Calculated properties

[PBEsol ΔSCF on r2SCAN+rVV10 geometries] (101) surface of α-cristobalite SiO2 with a single-silanol density of 4.9 nm⁻², C atom (in C12H34N4Zr; bonded to 3 H and N; C-N 1.45 Å) of reacted Zr(NEtMe)4 (turned into C12H34N4Zr (with H2 from the slab, on O)), at a coverage of 0.61/nm² (remark: not checked against measurements; other products may be lower): ΔBE C 1s vs. isolated Zr(NEtMe)4 molecule (C bonded to 3 H and N, 4-atom average) = 1.16 eV
[HSE06 ΔSCF on r2SCAN+rVV10 geometries] hydroxylated monoclinic ZrO2(-111), with 4.5 bridging OH per nm², C atom (bonded to 3 H and N; one of 8 alike) of intact adsorbed Ti(NMe2)4, coverage 0.75 per nm² (remark: not checked against measurements; a bond of the surface opens): ΔBE(C 1s) referenced to C with 3 H neighbors and one N neighbor in gaseous Ti(NMe2)4, 8-atom average = -0.85 eV
[r2SCAN ΔSCF on r2SCAN+rVV10 geometries] pristine iridium (111) substrate, C atom (in C9H15Pt; bonded to H, 2 C and Pt; one of 2 alike) of the adsorbed product of the step Pt(MeCp)Me3 → C9H15Pt* + H* (Pt(MeCp)Me3 dissociates at a C-H bond of the ring's methyl), at a coverage of 0.98/nm² (remark: not checked against measurements; the product may have lower forms): core-level C 1s binding-energy shift (relative to C bonded to H, 2 C and Pt in gaseous Pt(MeCp)Me3, C-C 1.43 Å, C-Pt 2.33 Å, after adding the adsorbate-free surface's work function) = 0.29 eV, initial-state part of the C 1s shift (relative to C bonded to H, 2 C and Pt in gaseous Pt(MeCp)Me3, C-C 1.43 Å, C-Pt 2.33 Å, after adding the adsorbate-free surface's work function) = 2.56 eV, final-state (screening) part of the C 1s shift (relative to C bonded to H, 2 C and Pt in gaseous Pt(MeCp)Me3, C-C 1.43 Å, C-Pt 2.33 Å, after adding the adsorbate-free surface's work function) = -2.27 eV
[HSE06 ΔSCF on r2SCAN+rVV10 geometries] hydroxylated monoclinic HfO2(-111), with 2.3 terminal OH and 2.3 bridging OH per nm², C atom (in C12H29N3Ta; bonded to 2 H, N and C; one of 4 alike) of the adsorbed product of the step O-H* + Ta(NtBu)(NEt2)3 → O-Ta(NtBu)(NEt2)2* + HNEt2, coverage 0.76 per nm² (remark: not checked against measurements; the product may have lower forms): core-level C 1s binding-energy shift (relative to C bonded to 2 H, N and C in gaseous Ta(NtBu)(NEt2)3, a mean over 6 such atoms) = -0.42 eV
[r2SCAN ΔSCF on r2SCAN+rVV10 geometries] hydroxylated wurtzite ZnO(0001), with 5.6 bridging OH per nm², C atom (in C2H6InO; bonded to 2 H, C and In) of the adsorbed product of the step O-InEt2* + H2O → O-InEt(OH)* + C2H6 (earlier: InEt3 binds at O-H and loses Et as C2H6), coverage 0.92 per nm² (remark: not checked against measurements; the slab has an unscreened polarization field; the product may have lower forms): core-level C 1s binding-energy shift (relative to C bonded to 2 H, C and In in gaseous InEt3) = -1.54 eV, initial-state part of the C 1s shift (relative to C bonded to 2 H, C and In in gaseous InEt3) = -0.54 eV, final-state (screening) part of the C 1s shift (relative to C bonded to 2 H, C and In in gaseous InEt3) = -1.00 eV
[RPBE ΔSCF on r2SCAN+rVV10 geometries] bare θ-TaN(0001), ending in Ta, C atom (in C2H5; bonded to 3 H and C, and to Ta of the surface) of reacted EtSH (split into C2H5 (on Ta), S (on Ta) and H (on Ta)), at a coverage of 1.12/nm² (remark: not checked against measurements; the surface is metastable, as it has a lower form; other products may be lower): core-level C 1s binding-energy shift (relative to C bonded to 3 H and C in gaseous EtSH, after adding the adsorbate-free surface's work function) = -1.12 eV
[HSE06 ΔSCF on r2SCAN+rVV10 geometries] chlorine-terminated silicon (111) with one chlorine atom on each outermost silicon atom, C atom (in C4H10AlO; bonded to 3 H and C; one of 2 alike) of reacted AlMe2(OiPr) (split into C4H10AlClO (with Cl from the slab, with no bond to the surface) and CH3 (on Si)), at a coverage of 0.87/nm² (remark: not checked against measurements; other products may be lower): ΔE_B(C 1s) vs. C bonded to 3 H and C in AlMe2(OiPr)(g) = -0.72 eV
[PBEsol ΔSCF on r2SCAN+rVV10 geometries] bare β-Si3N4(10-10), C atom (in C2H3O2; bonded to 2 O and C) of reacted acetic acid (split into C2H3O2 (on Si) and H (on N)), coverage 0.76 per nm² (remark: not checked against measurements; other products may be lower; less sure, as electrons probably drifted into a level that the hole pulls down): BE(C 1s) − BE(C 1s, C bonded to 2 O and C in AcOH gas) = -0.28 eV
[PBEsol ΔSCF on r2SCAN+rVV10 geometries] hydroxylated anatase TiO2(001), with 4.7 terminal OH per nm², C atom (in C2H5O; bonded to 3 H and C) of the adsorbed product of the step OH* + EtOH → OEt* + H2O, coverage 0.78 per nm² (remark: not checked against measurements; the real surface's full reconstruction is left out; the product may have lower forms): C 1s CLS vs. C bonded to 3 H and C in gas-phase ethanol = -0.73 eV
[r2SCAN ΔSCF on r2SCAN+rVV10 geometries] (2×2)-O_hcp/Ru(0001) at θ_O = 0.25, C atom (bonded to 3 H and C; 5.1 Å above the adsorbate-free surface's top heavy atom; one of 3 alike) of intact adsorbed Mo(NtBu)2(NMe2)2, at a coverage of 0.57/nm² (remark: not checked against measurements; the hole is probably overscreened in this small cell; a charge-transfer final state, so the main line may lie higher): core-level C 1s binding-energy shift (relative to C bonded to 3 H and C in gaseous Mo(NtBu)2(NMe2)2, after adding the adsorbate-free surface's work function) = 0.61 eV, final-state (screening) part of the C 1s shift (relative to C bonded to 3 H and C in gaseous Mo(NtBu)2(NMe2)2, after adding the adsorbate-free surface's work function) = -1.25 eV
[r2SCAN ΔSCF on r2SCAN+rVV10 geometries] Ge(100)-(2×1), with one Cl on each dimer atom, C atom (in C8H24HfN4; bonded to 3 H and N; C-N 1.45 Å; one of 6 alike) of reacted Hf(NMe2)4 (turned into C8H24ClHfN4 (with Cl from the slab, on Ge)), coverage 0.78 per nm² (remark: not checked against measurements; other products may be lower): core-level C 1s binding-energy shift relative to C bonded to 3 H and N in gaseous Hf(NMe2)4, a mean over 8 such atoms = -0.17 eV, initial-state C 1s binding energy shift vs. C bonded to 3 H and N in gas-phase Hf(NMe2)4, mean of 8 such atoms = 0.86 eV, ΔE_FS(C 1s) vs. ⟨C(3 H, N)⟩ over 8 atoms in Hf(NMe2)4(g) = -1.03 eV
[r2SCAN ΔSCF on r2SCAN+rVV10 geometries] clean AlN(10-10) surface, C atom (bonded to O and 2 C, and to N of the surface) of intact adsorbed hexafluoroacetylacetone (enol), at a coverage of 1.08/nm² (remark: not checked against measurements; at best metastable, as a reacted form is lower): BE(C 1s) minus that of C bonded to O and 2 C in H(hfac) gas with non-H neighbors at 1.31, 1.36 and 1.52 Å = -1.01 eV, initial-state part of the C 1s shift (relative to C bonded to O and 2 C in gaseous Hhfac, 1.31, 1.36 and 1.52 Å from its heavy neighbours) = 0.21 eV, final-state (screening) part of the C 1s shift (relative to C bonded to O and 2 C in gaseous Hhfac, 1.31, 1.36 and 1.52 Å from its heavy neighbours) = -1.22 eV